Calculations on ordered Sn0.25Ge0.625Si0.125 in P3m1 ([11-20]–[1-100] shear strain: +2.25%) with GFN1-xTB (tight binding) yield an energy relative to the unstrained structure of 0.890 meV per atom and a shearing stress of 0.502 GPa. Calculations on ordered In0.5Ga0.5S0.25Se0.75 in P3m1 with MACE-MPA-0+D3(BJ) (machine-learned potential) yield an average volume per atom of 26.7 Å³/atom. Calculations on Cu2ZnSnSe4 in Ama2 with DFT (LDA) yield a density of states within about 0.4 eV of the Fermi energy of 0.304 states/eV per atom and a configurational energy (I-4 ordering taken as zero) of 62.30 meV per atom. With SCAN, we obtain for BaCa2Sn3O9 in P4/mmm a directionally averaged hole effective mass (harmonic mean) of 1.440 m0.